DFT results

Compound  Symmetry  Case  Method  Result
WMoSe2Te2  P21/m  -1.6% biaxial strain in the (001) plane  PBE+D3(BJ)  DOS within ~0.4 eV of EF 0.308 states/eV per atom; strain energy Es 6.524 meV/atom; mean biaxial stress (tension positive) -2.878 GPa
Zr2Al3C4  P63/mmc  -  PW91  DOS within ~0.4 eV of EF 0.113 states/eV per atom